Calculated properties

Crystal & Space group & Theory & Result \\
\hline
Ti6FeSb2 & P-62m & r2SCAN meta-GGA & imaginary part of the interband dielectric function at 0.5 eV 51; imaginary part of the interband dielectric function at 0.75 eV 42; imaginary part of the interband dielectric function at 1 eV 34; imaginary part of the interband dielectric function at 1.25 eV 30; imaginary part of the interband dielectric function at 1.5 eV 27; imaginary part of the interband dielectric function at 2 eV 20 \\
triclinic ordered Ga0.6Al0.4 & P-1 & r2SCAN meta-GGA & imaginary part of the interband dielectric function at 0.5 eV 282; imaginary part of the interband dielectric function at 0.75 eV 138; imaginary part of the interband dielectric function at 1 eV 99; imaginary part of the interband dielectric function at 1.25 eV 63; imaginary part of the interband dielectric function at 1.5 eV 39; imaginary part of the interband dielectric function at 2 eV 18 \\
tetragonal PdNiSrGe2 & I-4m2 & r2SCAN meta-GGA & imaginary part of the interband dielectric function at 0.5 eV 48; imaginary part of the interband dielectric function at 0.75 eV 22; imaginary part of the interband dielectric function at 1 eV 12; imaginary part of the interband dielectric function at 1.25 eV 10; imaginary part of the interband dielectric function at 1.5 eV 9.5; imaginary part of the interband dielectric function at 2 eV 7.8 \\
Ba2IrAu3Sn4 & P-4m2 & r2SCAN meta-GGA & imaginary part of the interband dielectric function at 3 eV 9.2; imaginary part of the interband dielectric function at 5 eV 6.8 \\
orthorhombic Sc3Y & Imm2 & r2SCAN meta-GGA & imaginary part of the interband dielectric function at 3 eV 9.0; imaginary part of the interband dielectric function at 5 eV 3.7 \\
tetragonal VAmSrO4 & I4mm & r2SCAN+U & imaginary part of the interband dielectric function at 3 eV 0.65; imaginary part of the interband dielectric function at 5 eV 2.2 \\
hexagonal Ga2Pd6As & P-62m & r2SCAN meta-GGA & imaginary part of the interband dielectric function at 3 eV 10; imaginary part of the interband dielectric function at 5 eV 6.8 \\
trigonal ZnNi2Ge2 & P-3m1 & r2SCAN meta-GGA & imaginary part of the interband dielectric function at 0.5 eV 21; imaginary part of the interband dielectric function at 0.75 eV 19; imaginary part of the interband dielectric function at 1 eV 22; imaginary part of the interband dielectric function at 1.25 eV 23; imaginary part of the interband dielectric function at 1.5 eV 23; imaginary part of the interband dielectric function at 2 eV 23 \\
orthorhombic Au10MgSr & Pmmm & r2SCAN meta-GGA & imaginary part of the interband dielectric function at 3 eV 7.6; imaginary part of the interband dielectric function at 5 eV 4.4 \\
Zr2PdZn & I4/mmm & r2SCAN meta-GGA & imaginary part of the interband dielectric function at 0.5 eV 97; imaginary part of the interband dielectric function at 0.75 eV 55; imaginary part of the interband dielectric function at 1 eV 31; imaginary part of the interband dielectric function at 1.25 eV 20; imaginary part of the interband dielectric function at 1.5 eV 16; imaginary part of the interband dielectric function at 2 eV 9.9 \\
orthorhombic Pt2B & Pnnm & r2SCAN meta-GGA & imaginary part of the interband dielectric function at 3 eV 14; imaginary part of the interband dielectric function at 5 eV 14 \\
Y2MgZn3Ga4 & P-4m2 & r2SCAN meta-GGA & imaginary part of the interband dielectric function at 3 eV 18; imaginary part of the interband dielectric function at 5 eV 7.1 \\
rhombohedral W7Ta & R-3m & r2SCAN meta-GGA & imaginary part of the interband dielectric function at 3 eV 20; imaginary part of the interband dielectric function at 5 eV 19 \\
tetragonal CuNiCaP2 & I-4m2 & r2SCAN meta-GGA & imaginary part of the interband dielectric function at 3 eV 10; imaginary part of the interband dielectric function at 5 eV 7.1 \\
D03 tricopper antimonide & - & r2SCAN meta-GGA & imaginary part of the interband dielectric function at 3 eV 14; imaginary part of the interband dielectric function at 5 eV 6.5 \\
orthorhombic Rh2PdMgO6 & Cmmm & r2SCAN meta-GGA & imaginary part of the interband dielectric function at 3 eV 7.7; imaginary part of the interband dielectric function at 5 eV 6.9 \\
orthorhombic CuPt5Y6 & Immm & r2SCAN meta-GGA & imaginary part of the interband dielectric function at 3 eV 5.6; imaginary part of the interband dielectric function at 5 eV 13 \\
monoclinic IrNi2Te6 & C2/m & r2SCAN+rVV10 & imaginary part of the interband dielectric function at 0.5 eV 69; imaginary part of the interband dielectric function at 0.75 eV 47; imaginary part of the interband dielectric function at 1 eV 38; imaginary part of the interband dielectric function at 1.25 eV 35; imaginary part of the interband dielectric function at 1.5 eV 30; imaginary part of the interband dielectric function at 2 eV 20 \\
orthorhombic AgLa3N & Cmcm & r2SCAN+rVV10 & imaginary part of the interband dielectric function at 3 eV 6.6; imaginary part of the interband dielectric function at 5 eV 6.0 \\
SrPd2Zn9 & I41/amd & r2SCAN meta-GGA & imaginary part of the interband dielectric function at 3 eV 10; imaginary part of the interband dielectric function at 5 eV 4.4 \\
tetragonal In2ZnMgSr & I4mm & r2SCAN meta-GGA & imaginary part of the interband dielectric function at 3 eV 13; imaginary part of the interband dielectric function at 5 eV 3.1 \\
tetragonal Ir5V4Mg & P4/mmm & r2SCAN meta-GGA & imaginary part of the interband dielectric function at 0.5 eV 52; imaginary part of the interband dielectric function at 0.75 eV 40; imaginary part of the interband dielectric function at 1 eV 33; imaginary part of the interband dielectric function at 1.25 eV 32; imaginary part of the interband dielectric function at 1.5 eV 36; imaginary part of the interband dielectric function at 2 eV 32 \\
tetragonal Au2Cu5Pt & I4/mmm & r2SCAN meta-GGA & imaginary part of the interband dielectric function at 3 eV 8.7; imaginary part of the interband dielectric function at 5 eV 5.4 \\
ScPtAl2 & Cmcm & r2SCAN meta-GGA & imaginary part of the interband dielectric function at 3 eV 12; imaginary part of the interband dielectric function at 5 eV 10 \\
orthorhombic Al3Ca2Si4 & Cmc2_1 & r2SCAN meta-GGA & imaginary part of the interband dielectric function at 0.5 eV 90; imaginary part of the interband dielectric function at 0.75 eV 59; imaginary part of the interband dielectric function at 1 eV 47; imaginary part of the interband dielectric function at 1.25 eV 41; imaginary part of the interband dielectric function at 1.5 eV 38; imaginary part of the interband dielectric function at 2 eV 32 \\
Ni5SnSb & P4/mmm & r2SCAN meta-GGA & imaginary part of the interband dielectric function at 0.5 eV 54; imaginary part of the interband dielectric function at 0.75 eV 71; imaginary part of the interband dielectric function at 1 eV 60; imaginary part of the interband dielectric function at 1.25 eV 46; imaginary part of the interband dielectric function at 1.5 eV 28; imaginary part of the interband dielectric function at 2 eV 15 \\
CaMg4Zn2 & P42/mnm & r2SCAN meta-GGA & imaginary part of the interband dielectric function at 0.5 eV 106; imaginary part of the interband dielectric function at 0.75 eV 74; imaginary part of the interband dielectric function at 1 eV 54; imaginary part of the interband dielectric function at 1.25 eV 45; imaginary part of the interband dielectric function at 1.5 eV 30; imaginary part of the interband dielectric function at 2 eV 14 \\
rhombohedral Zr4InSe8 & R-3m & r2SCAN+rVV10 & imaginary part of the interband dielectric function at 3 eV 5.2; imaginary part of the interband dielectric function at 5 eV 9.3 \\
cubic Rh3LuC & Pm-3m & r2SCAN meta-GGA & imaginary part of the interband dielectric function at 0.5 eV 19; imaginary part of the interband dielectric function at 0.75 eV 23; imaginary part of the interband dielectric function at 1 eV 32; imaginary part of the interband dielectric function at 1.25 eV 32; imaginary part of the interband dielectric function at 1.5 eV 21; imaginary part of the interband dielectric function at 2 eV 22 \\
La2Pt4GaSn3 & P-4m2 & r2SCAN meta-GGA & imaginary part of the interband dielectric function at 3 eV 7.4; imaginary part of the interband dielectric function at 5 eV 7.7 \\
La2Ir4Sn3Sb & P-4m2 & r2SCAN meta-GGA & imaginary part of the interband dielectric function at 0.5 eV 39; imaginary part of the interband dielectric function at 0.75 eV 39; imaginary part of the interband dielectric function at 1 eV 44; imaginary part of the interband dielectric function at 1.25 eV 29; imaginary part of the interband dielectric function at 1.5 eV 21; imaginary part of the interband dielectric function at 2 eV 16 \\
monoclinic Zn4AuCu & C2/m & r2SCAN meta-GGA & imaginary part of the interband dielectric function at 0.5 eV 55; imaginary part of the interband dielectric function at 0.75 eV 35; imaginary part of the interband dielectric function at 1 eV 29; imaginary part of the interband dielectric function at 1.25 eV 26; imaginary part of the interband dielectric function at 1.5 eV 25; imaginary part of the interband dielectric function at 2 eV 18 \\